Simulation summary

[HSE06-D3(BJ)//r²SCAN+rVV10 with a CCSD(T) cluster correction] amorphous SiO2 terminated with free OH groups at 1.4 per nm², etch step (*O)SiF3 + HCl(g) → *OH + SiClF3(g) (HCl breaking the last Si-O back bond; once the site has reacted with 2 HF), reacting Si initially has nearest neighbors F at 1.56, 1.57 and 1.58 Å and O at 1.59 Å and loses its bond to the one at 1.59 Å, 1.45 nm² cell (remark: r2SCAN+rVV10 missed its lab check on barriers; one patch of a glass that a learned potential made; one site of one small amorphous model; the surface is metastable, as it has a lower form): activation energy Ea with respect to the adsorbed reactant state = 1.52 eV, E(TS) − E(separated reactants) = 1.16 eV, reverse activation energy relative to the adsorbed products = 0.98 eV, maximum energy increase from any state to any later state along the reaction path, counting desorption = 1.52 eV
[RPBE//r²SCAN+rVV10] adsorbate-free GaAs(110), etch step *GaF + F2(g) → *GaF-F + F (on 1 As), where F is shared with Ga (F2 splitting its F-F bond; once the site has reacted with 1 F2), cell area 1.35 nm² (remark: not checked against measurements; a barrierless path may exist; a higher saddle may lie on the way; a lower path may exist; the molecule first splits at other atoms; the saddle covers only a later part of the step): kinetic barrier from the starting point of the reaction pathway = 0.42 eV, E(TS) − E(separated reactants) = -4.71 eV
[HSE06-D3(BJ)//r²SCAN+rVV10 with a ωB97M-V cluster correction] otherwise H-covered Si(110), reaction SnH3* + H* → SnH2* + H2(g) (elimination from an adsorbed fragment; the group's H leaves with the other site's H) at two bonded surface atoms (Ge-SnH3 and Ge-H), 1.25 nm² cell (remark: not checked against measurements): activation energy = 1.87 eV
[rev-vdW-DF2//r²SCAN+rVV10] otherwise Cl-passivated Ge(001)-2×1 surface, reaction Cl* + H* → HCl(g) (recombinative desorption) at the two atoms of one dimer (Ge-Cl and Sn-H), 2.56 nm² supercell (remark: r2SCAN+rVV10 missed its lab check on barriers): activation barrier = 1.13 eV, reverse activation energy from the adsorbed products = 0.71 eV, energetic span δE, max(Ej − Ei) with state j after state i, desorption included = 1.13 eV
[HSE06-D3(BJ)//r²SCAN+rVV10 with a ωB97M-V cluster correction] β-Si3N4(0001) surface with 6.0 NH2/nm² and 6.0 NH/nm², reaction N-SiH3* + N2H4 → N-SiH2(NHNH2)* + H2 (co-reactant's ligand exchange; following N-H* + SiH3(NiPr2) → N-SiH3* + HNiPr2; the grafted Si is bonded to one NH of the surface), cell area 1.50 nm² (remark: r2SCAN+rVV10 missed its lab check on barriers; a higher saddle may lie on the way; the saddle covers only a later part of the step): reaction barrier with respect to the adsorbed initial state = 1.54 eV, ΔE‡ relative to separated reactants = 1.12 eV
[HSE06-D3(BJ)//r²SCAN+rVV10 with a CCSD(T) cluster correction] hydrogen-terminated silicon (110) with one Si-H bond per top-layer atom, etch step (*Si)Si(OH)3 + H2O(g) + NH3(g) → *SiH + NH3(g) + Si(OH)4(g) (H2O breaking the last Si-Si back bond, with NH3 as the proton's relay; once the site has reacted with 2 H2O), cell area 1.25 nm² (remark: r2SCAN+rVV10 missed its lab check on barriers; a higher saddle may lie on the way; the saddle covers only a later part of the step): kinetic barrier from the starting point of the reaction pathway = 0.83 eV, E(TS) − E(separated reactants) = -0.79 eV
[RPBE//r²SCAN+rVV10] Ge(100)-(2×1) slab, one SH plus one H per dimer, every SH on the same row side, etch step (*Ge)2(*GeH)Ge(SH) + H2O(g) → (*Ge)2Ge(OH)(SH) + *GeH2 (H2O breaking the Ge-Ge dimer bond), site atom Ge initially bonded to S (2.26 Å) and three Ge (2.45, 2.46, 2.50 Å), 1.28 nm² supercell (remark: r2SCAN+rVV10 missed its lab check on barriers): energy barrier from the adsorbed state = 1.48 eV, energy of the transition state relative to the isolated reactants = 1.41 eV, activation barrier in the reverse direction = 0.74 eV
[r²SCAN+rVV10] chlorinated m-HfO2(-111), Cl areal density 9.2 × 10¹⁴ cm⁻², ligand transfer Cl* + Hdmae → dmae* + HCl (dmae = 2-dimethylaminoethoxide), which hands dmae to a top Hf atom (originally bonded to 4 O and 3 Cl), 1.31 nm² supercell (remark: this method missed its lab check on barriers; a lower path may exist; includes the strain of a crowded layer): energy barrier from the adsorbed state = 1.35 eV, energy of the transition state relative to the isolated reactants = 0.60 eV, highest overall barrier between any state and a later state, with the desorption step counted = 1.35 eV
[RPBE//r²SCAN+rVV10] otherwise H-covered 3C-SiC(001)-2×1, reaction PH3(g) → PH2* + H* (dissociative adsorption) at the two atoms of one dimer (bare Si and bare Si), 1.52 nm² cell (remark: r2SCAN+rVV10 missed its lab check on barriers): energy barrier measured from the adsorbed state = 0.39 eV, apparent activation energy (TS relative to the separated reactants) = -0.10 eV, ΔE‡_rev = 2.30 eV
[rev-vdW-DF2//r²SCAN+rVV10] OH-terminated α-Al2O3(0001) with a bridging-OH coverage of 15.3 per nm², reaction O-H* + (O)2TiCl2* → (O)3TiCl* + HCl (later ligand exchange; following O-H* + TiCl4 → O-TiCl3* + HCl and then O-H* + O-TiCl3* → (O)2TiCl2* + HCl; the grafted Ti is bonded to two O and one OH of the surface), 1.37 nm² supercell (remark: r2SCAN+rVV10 missed its lab check on barriers; a higher saddle may lie on the way; a lower path may exist; the products lie above the transition state; the saddle covers only part of the step): activation barrier = 0.39 eV, energetic span δE, max(Ej − Ei) with state j after state i, desorption included = 0.98 eV
[HSE06-D3(BJ)//r²SCAN+rVV10] ZrF4(-111) in the β phase, ligand transfer F* + Al(C2H5)3 → C2H5* + AlF(C2H5)2, which hands C2H5 to a top Zr atom (originally bonded to 6 F), 1.80 nm² supercell (remark: r2SCAN+rVV10 missed its lab check on barriers; a higher saddle may lie on the way; a lower path may exist): energy barrier from the adsorbed state = 0.34 eV, energy of the transition state relative to the isolated reactants = -0.66 eV, reverse activation energy from the adsorbed products = 0.15 eV
[HSE06-D3(BJ)//r²SCAN+rVV10] clean AlAs(001)-c(4×4)β, reaction GaCl3(g) → GaCl2* + Cl* (dissociative adsorption) at the two atoms of one dimer (bare As and bare As), the dimer is the middle one of its block, 1.28 nm² cell (remark: r2SCAN+rVV10 missed its lab check on barriers): reaction barrier with respect to the adsorbed initial state = 1.61 eV, ΔE‡ relative to separated reactants = 0.47 eV, barrier ΔE‡ to the back reaction = 1.42 eV